Simulation summary

monoclinic Ag5Au5Ga2 (C2/m, #12) by DFT (r2SCAN) => minimum Au–Ga interatomic distance 2.62 Å, shortest Au–Au bond length 2.70 Å, minimum Ag–Au interatomic distance 2.81 Å
Zr3Co2Cu3 (P-62m) by DFT (r2SCAN) => shear modulus μ 50.4 GPa, elastic modulus (E) 134 GPa, Poisson's ratio (μ) 0.33, volumetric mass density 7.71 g/cm^3, bulk modulus under hydrostatic loading 130 GPa, Ranganathan–Ostoja-Starzewski anisotropy index 0.37
rhombohedral Zr3Pd2Al7 (R-3m, #166) by DFT (r2SCAN) => reflectivity for light of wavelength 450 nm 52 %, reflectivity for light of wavelength 550 nm 52 %, reflectivity for light of wavelength 633 nm 53 %, reflectivity for light of wavelength 650 nm 54 %
Y2NbFeSi2 (P-4m2) by DFT (r2SCAN) => enthalpy of formation -0.60 eV atom⁻¹
ZrFe4B2 (P42/mnm) by DFT (r2SCAN) => minimum Fe–B interatomic distance 2.14 Å, minimum Zr–B interatomic distance 2.63 Å
triclinic SbCl2F5 (P-1, #2) by r²SCAN+rVV10 => bulk modulus B_0 17 GPa
orthorhombic TiAgAl (Cmcm, #63) by DFT (r2SCAN) => principal component of the electric field gradient at the aluminum site -2.24 ×10²¹ V/m², EFG asymmetry (Al) 0.89, Al quadrupolar coupling magnitude 7.95 MHz, Al NQR frequency ν_NQR (highest line) 2.14 MHz
Ba2Pd2In (Fdd2) by DFT (r2SCAN) => intraband plasma frequency 2.22 eV, rms Fermi velocity ⟨v_F²⟩^(1/2) 2.89 ×10⁵ m/s, ρ_0λ product 32.0 ×10⁻¹⁶ Ω m², lowest plasma frequency ω_p 1.89 eV, maximum plasma energy ħω_p 2.46 eV, best-axis ρλ 28.0 ×10⁻¹⁶ Ω m²
PbV6O11 (Cc) by r²SCAN+U shifted to the HSE06 gap => theoretical absorption onset relative to the band gap 0.08 eV, photon energy at which the direct absorption coefficient reaches 10 μm⁻¹ 1.86 eV, linear absorption coefficient (direct transitions, 589 nm) 17 per μm, theoretical maximum power conversion efficiency of a 0.5 μm thick solar cell from direct absorption 27.2 %
trigonal K3Ag2MnCl9 (P-3m1, #164) by r²SCAN+U+rVV10 => maximum spin moment within an atomic sphere 4.16 μ_B
tetragonal BaAu6Si2 (P4/mmm, #123) by DFT (r2SCAN) => density of states at the Fermi energy including spin-orbit interaction 0.25 per eV per atom
hexagonal YAu6Zn6 (P6/mmm, #191) by DFT (r2SCAN) => density of states at the Fermi energy including spin-orbit interaction 0.25 per eV per atom
orthorhombic SrLaAgSe3 (Pnma, #62) by r²SCAN+rVV10 => theoretical bandgap 1.75 eV
tetragonal Ca2Pt4AgGe3 (P-4m2, #115) by DFT (r2SCAN) => absorption cross section per unit volume of a small sphere in water from 400 to 700 nm 25 μm²/μm³, absorption cross section per unit volume of a small sphere in water from 700 to 1350 nm 6.3 μm²/μm³
orthorhombic HfCuZn2 (Cmcm, #63) by DFT (r2SCAN) => unscreened intraband plasma energy 4.95 eV, minimum unscreened plasma energy over polarizations 3.38 eV, lowest plasmon energy 14.67 eV, plasmonic quality factor −ε_1/ε_2 at 633 nm 0.26, total solar absorptance of an opaque surface 41 %, fraction of daylight transmitted by a 10-nm-thick film 36 %
cubic TiAl28 (I-43m, #217) by DFT (r2SCAN) => mean Bader atomic volume of titanium 12.6 Å3, mean Bader atomic volume of aluminum 16.4 Å3
tetragonal Hf2FeRh (P4/mmm, #123) by DFT (r2SCAN) => ε_1 at 633 nm 0.95, optical dielectric constant (imaginary part, 633 nm) 21
orthorhombic Y2FeIr2 (Immm, #71) by DFT (r2SCAN) => principal component of the electric field gradient at the yttrium site -7.34 ×10²¹ V/m², EFG asymmetry (Y) 0.49, principal component of the electric field gradient at the iron site -4.43 ×10²¹ V/m², EFG asymmetry (Fe) 0.42
monoclinic Mg8AgZn2 (C2/m, #12) by DFT (r2SCAN) => average partial charge on magnesium by Bader partitioning 1.34 e, average partial charge on silver by Bader partitioning -3.70 e, average partial charge on zinc by Bader partitioning -3.50 e
trigonal BiInMoO6 (P-31c, #163) by DFT (r2SCAN) => minimum Mo–O interatomic distance 1.93 Å, minimum In–O interatomic distance 2.15 Å, minimum Bi–O interatomic distance 2.38 Å
monoclinic CdRuCl6 (C2/m, #12) by r²SCAN+rVV10 shifted to the HSE06 gap => refractive index in the long-wavelength limit 1.99, electronic contribution to the dielectric constant 3.98, RI at 589 nm 2.21, long-wavelength refractive-index anisotropy 0.156, Δn at 589 nm 0.307, photon energy at which the direct absorption coefficient reaches 1 μm⁻¹ 2.08 eV
orthorhombic La2CeNiPt2Sn3 (Amm2, #38) by DFT (r2SCAN) => mean atomic volume 23.1 Å³/atom
PbMnPuO5 (C2/c) by r²SCAN+U => saturation magnetisation μ_0M_s 0.64 T
HoIr3B2 (P6/mmm) by DFT (r2SCAN) => bulk modulus B_0 267 GPa
orthorhombic ordered Hg0.25Zn0.75O (Pmn21, #31) by DFT (r2SCAN) => bandgap pressure coefficient α_P -1.8 meV/GPa, theoretical V(dE_g/dV) 0.24 eV, theoretical volume deformation potential of the minimum direct band gap 0.24 eV, bulk modulus under hydrostatic loading 134 GPa
Ni3Sn-type lanthanum trialuminide by DFT (r2SCAN) => absorption cross section per unit volume of a small sphere in water from 400 to 700 nm 13 μm²/μm³, absorption cross section per unit volume of a small sphere in water from 700 to 1350 nm 3.7 μm²/μm³
cubic Rh2CuSb (Fm-3m, #225) by DFT (r2SCAN) => average partial charge on rhodium by Bader partitioning -0.45 e, average partial charge on copper by Bader partitioning 0.25 e, average partial charge on antimony by Bader partitioning 0.64 e
orthorhombic Au5Al2Bi (Immm, #71) by DFT (r2SCAN) => density of states at the Fermi energy including spin-orbit interaction 0.34 per eV per atom
monoclinic CoMnBr4 (C2/m, #12) by r²SCAN+U+rVV10 => Mn quadrupolar coupling magnitude 4.22 MHz, Mn NQR frequency ν_NQR (highest line) 1.18 MHz
hexagonal Ca3Ag3AsP2 (P-62m, #189) by DFT (r2SCAN) => ε_2^inter(0.5 eV) 2.1, ε_2^inter(0.75 eV) 1.6, ε_2^inter(1 eV) 2.0, ε_2^inter(1.25 eV) 2.6, ε_2^inter(1.5 eV) 4.9, ε_2^inter(2 eV) 5.5
D023 zirconium trialuminide by DFT (r2SCAN) => principal component of the electric field gradient at the zirconium site -1.77 ×10²¹ V/m², EFG asymmetry (Zr) 0.00, Zr quadrupolar coupling magnitude 7.54 MHz, Zr NQR frequency ν_NQR (highest line) 2.26 MHz
Ta2Nb6W (P-1) by DFT (r2SCAN) => stiffness coefficient c44 43.5 GPa, stiffness coefficient c55 54.7 GPa, stiffness coefficient c66 54.8 GPa, stiffness coefficient c14 -1.2 GPa, stiffness coefficient c15 1.7 GPa, stiffness coefficient c16 -0.9 GPa